{"compound": "gaseous FeCp(NH2)⁻", "system": "anion of: amido(cyclopentadienyl)iron", "method": "ωB97M-V//ωB97X-D3(BJ)", "ground-state spin multiplicity": 4}
{"compound": "one Cl2 molecule on a defect-free, unsupported hexagonal SiO2 bilayer membrane", "method": "rev-vdW-DF2 on r2SCAN+rVV10 geometries", "remark": "r2SCAN+rVV10 missed its lab check on the few such cases measured", "adsorption energy (in its physisorption well, negative if bound) [eV]": -0.222, "energy relative to the free gas (in its well within the opening) [eV]": 0.96}
{"compound": "reaction Mo((CH3)3CN)2(N(CH3)2)2* + O* → Mo(CH3C(CH2)(CH3)N)((CH3)3CN)(N(CH3)2)2* + OH* on Mo(321)", "method": "RPBE//rev-vdW-DF2", "remark": "this method puts whole depositions too far uphill", "reaction energy (each species adsorbed separately) [eV]": -0.05}
{"compound": "clean Si(001)-(2×1) surface", "system": "reaction GeH2(g) → GeH2* (addition to dangling bonds; the Ge atom bridges the two sites) at the two atoms of one dimer (bare Ge and bare Ge), 2.36 nm² cell", "method": "r2SCAN+rVV10", "remark": "not checked against measurements", "reaction energy (from the separated reactants to the product) [eV]": -2.65}
{"compound": "O_i in amorphous InGaZnO4", "system": "at a site where it rests at charge 0 as a peroxide ion, with O bonded to Ga at 1.91 Å, Ga at 2.08 Å, and O bonded to Zn at 2.00 Å, In at 2.17 Å", "method": "HSE06 (relaxed in HSE06)", "remark": "a learned potential made the glass; not checked against measurements, and a related check on crystals missed; one site in one model; a lower form of another sort isn't counted", "transition level below conduction band (0/-1) [eV]": 0.48, "transition level above valence band (0/-1) [eV]": 1.96}
{"compound": "α-Al2O3", "space_group": "R-3c", "system": "interstitial C, charge +1, spin 1/2, about C1 symmetry, nucleus: O with 1 C at 1.37 Å and 3 Al at 1.85 to 2.02 Å, 1.37 Å from the atom with the most spin", "method": "hybrid DFT (HSE06)", "remark": "this charge is never the stable one", "principal ¹⁷O hyperfine value (smallest in size) [MHz]": 7.03, "principal ¹⁷O hyperfine value (middle in size) [MHz]": 8.39, "principal ¹⁷O hyperfine value (largest in size) [MHz]": -33.6, "core-polarization part of the isotropic ¹⁷O hyperfine coupling [MHz]": 8.62}
{"compound": "bare monoclinic-phase HfO2 (-111) substrate", "system": "O atom (in HO2; bonded to H and O, and to Hf of the surface) of reacted H2O2 (split into HO2 (on Hf) and H (on O)), coverage 0.76 per nm²", "method": "PBEsol ΔSCF on r2SCAN+rVV10 geometries", "remark": "its lab check passed, but had no case like this; other products may be lower; less sure, as electrons probably drifted into a level that the hole pulls down", "core-level O 1s binding energy (from the vacuum level of the adsorbate-free surface, calibrated to one measured line) [eV]": 538.80, "core-level O 1s binding-energy shift (relative to the substrate's own line) [eV]": 3.15}
{"compound": "amorphous Ga-Zn-O with Ga:Zn = 1:5", "system": "Zn atom (bonded to 3 O and 1 H; to 3 O without the defect; 1.73 Å from the defect) at interstitial H (charge -1; as H on metal; nearest metals Zn at 1.6 Å, Zn at 1.7 Å, Zn at 3.2 Å, Zn at 3.2 Å and Zn at 3.2 Å)", "method": "LAK on r2SCAN geometries", "remark": "such values missed their lab check; a learned potential made the glass; usually not the lowest form at this charge", "quadrupole coupling C_Q of ⁶⁷Zn [MHz]": -20.1}
{"compound": "bare Si(100), with buckled dimers (p(2×2))", "system": "O atom (bonded to C) of intact adsorbed COS, coverage 0.85 per nm²", "method": "HSE06 ΔSCF on r2SCAN+rVV10 geometries", "remark": "not checked against measurements; partly dissociated, with a bond stretched by over 18%; less sure, as electrons probably drifted into a level that the hole pulls down", "core-level O 1s binding-energy shift (relative to O bonded to C in gaseous COS) [eV]": -4.18}
{"compound": "RhAl", "space_group": "Pm-3m", "system": "free-standing 1.05 nm thick (110) film, 5 atomic layers, with 8 O atoms/nm² adsorbed in an ordered layer on the top face, 300 K, current along [1-10]", "method": "PBEsol on rescaled r2SCAN geometries", "remark": "not checked against measurements", "ballistic conductance per width (Fermi level shifted by -0.2 eV) [G₀/nm]": 4.15, "ballistic conductance per width (Fermi level shifted by -0.1 eV) [G₀/nm]": 4.21, "ballistic conductance per width (Fermi level shifted by +0.1 eV) [G₀/nm]": 4.42, "ballistic conductance per width (Fermi level shifted by +0.2 eV) [G₀/nm]": 4.83}
{"compound": "Ru(0001) with one hcp-bound O atom per four top-layer Ru atoms (2×2 periodicity)", "system": "surface Ru atom (bonded to H, O and 9 Ru; 1.1 Å below the adsorbate-free surface's top heavy atom; one of 2 alike) beside reacted SiH3(NiPr2) (split into C6H14NSi (on O and Ru) and 3 × H (on Ru)), coverage 0.99 per nm²", "method": "r2SCAN ΔSCF on r2SCAN+rVV10 geometries", "remark": "its lab check passed, but had no case like this; other products may be lower", "core-level Ru 3d5/2 binding energy (from the Fermi level, calibrated to one measured line) [eV]": 279.99, "core-level Ru 3d5/2 binding-energy shift (relative to the substrate's own line) [eV]": 0.00, "initial-state part of the Ru 3d5/2 shift (relative to the substrate's own line) [eV]": 0.09, "final-state (screening) part of the Ru 3d5/2 shift (relative to the substrate's own line) [eV]": -0.09}
{"compound": "free-standing α-PbO2-type (Pbcn) TiO2(110) slab with 4 cation layers", "system": "indexed on a 4.5 × 5.5 × 4.9 Å cell, bare", "method": "r2SCAN+rVV10", "remark": "not checked against measurements", "mean bond length of O bound to 2 cations (at the surface) [Å]": 1.83, "mean Bader charge of O bound to 2 cations (at the surface) [e]": -1.03, "mean bond length of O bound to 3 cations (at the surface) [Å]": 1.96, "mean Bader charge of O bound to 3 cations (at the surface) [e]": -1.21}
{"compound": "substrate-free ZrO2 film 5 cation layers thick, cut parallel to the (111) plane of the monoclinic P21/c crystal", "system": "at +3% biaxial strain, bare", "method": "one-shot HSE06 on r2SCAN+rVV10 orbitals and geometries", "remark": "not checked against measurements", "surface energy (mean of both faces, relative to the equally strained crystal) [J/m2]": 1.33, "energy relative to the bulk monoclinic (P21/c) phase without strain [meV per cation]": 491.3, "energy of the equally strained crystal that it was cut from relative to the bulk monoclinic (P21/c) phase without strain [meV per cation]": 54.6}
{"compound": "single Au adatom at an A-type step on Au(111)", "method": "transition-state theory on PBEsol with r2SCAN+rVV10's prefactor", "remark": "the same calculation in r2SCAN+rVV10 missed its lab check on barriers; the prefactor is assumed, and may be tenfold off", "rate per path of descending the step by exchange (25 °C) [s⁻¹]": 2.8e+07, "rate per path of descending the step by exchange (100 °C) [s⁻¹]": 2.4e+08, "rate per path of descending the step by exchange (250 °C) [s⁻¹]": 2.8e+09, "rate per path of descending the step by exchange (400 °C) [s⁻¹]": 1.1e+10}
{"compound": "amorphous In-Ga-Zn oxide (In:Ga:Zn = 3:1:1)", "system": "In atom (bonded to 5 O; 2.23 Å from the defect) at an O vacancy (charge +2; the missing O was bonded to 3 In; nearest metals In at 2.2 Å, In at 2.2 Å, In at 2.7 Å, In at 3.4 Å and In at 3.6 Å)", "method": "HSE06 on r2SCAN geometries", "remark": "such values missed their lab check, which had only other elements; a learned potential made the glass; includes a lasting rearrangement of the glass; the sign means little, as η is near 1", "quadrupole coupling C_Q of ¹¹⁵In [MHz]": -259}
{"compound": "gas-phase reaction MoOCl4 → MoCl4 + O", "method": "rev-vdW-DF2//PBE0-D3(BJ)", "remark": "not checked against measurements", "reaction enthalpy at 298 K [kJ/mol]": 553.2}
{"compound": "amorphous InGaZnO_x (In/Ga/Zn molar ratio 4/2/3)", "system": "In atom (bonded to 6 O; 2.60 Å from the defect) at interstitial H (charge -1; as a hydroxyl; nearest metals Zn at 2.4 Å, In at 2.6 Å, In at 2.6 Å, In at 3.0 Å and In at 3.0 Å)", "method": "LAK on r2SCAN geometries", "remark": "such values missed their lab check, which had only other elements; a learned potential made the glass; it may ionize in a larger cell; metals trap two of the electrons, and in HSE06 such forms are almost never as stable as charge +1; includes a lasting rearrangement of the glass", "quadrupole coupling C_Q of ¹¹⁵In [MHz]": 245}
{"compound": "antipolar orthorhombic (Pbca) Hf0.5Zr0.5O2 with Sc on 12.5% of the cation sites and Ta on 12.5% of the cation sites", "system": "stress-free, one quasi-random Hf12Zr12Sc4Ta4O64 cell", "method": "HSE06 on r2SCAN+rVV10 geometries", "remark": "not checked against measurements", "energy relative to the polar Pca21 phase [meV per formula unit]": -9.9}
{"compound": "Ge", "system": "point defect Li_i, in the lowest form on its migration path", "method": "DFT (PBEsol)", "remark": "the same calculation in r2SCAN missed its lab check", "isotropic principal value of the elastic dipole (positive if it expands the crystal) (charge +1, Fermi level at the valence band top) [eV]": 3.8}
{"compound": "Cu(100)", "method": "RPBE", "work function [eV]": 4.31}
{"compound": "aqueous [Cu(C3H4N2)2(H2O)4]²⁺", "system": "octahedral, doublet, ligand bound by 2 ring N, protonated at ring N ×2; ligand, in any protonation state: pyrazole", "method": "B3LYP-D4/C-PCM with no outer waters", "highest harmonic wavenumber [cm-1]": 3846}
{"compound": "Ru(CH3CH(CH2)CH3)Cl(CO)3 adsorbed on the Al-terminated RuAl(100) surface", "method": "rev-vdW-DF2", "remark": "this method missed its lab check", "formation energy (against Ru(s), CH4(g), H2O(g), HCl(g) and H2(g)) [eV]": 5.40}
{"compound": "Hf adatom on a free-standing graphene sheet with a C monovacancy edged by 3 N dopants, one on each rim site", "method": "r2SCAN+rVV10", "remark": "not checked against measurements; assumes that the spin changes freely; leaving the opening costs more", "barrier to pass through the sheet from where it lands [eV]": 1.87}
{"compound": "pristine W(110)", "system": "reaction CHO2* → CHO* + O* at a full inhibitor layer of HCOOH (bound by HCOOH → CHO2* + ½ H2; 7.4 per nm²), 1.48 nm² cell", "method": "rev-vdW-DF2//r2SCAN+rVV10", "remark": "r2SCAN+rVV10 missed its lab check on layers' densities and losses; a higher saddle may lie on the way", "activation barrier [eV]": 1.63}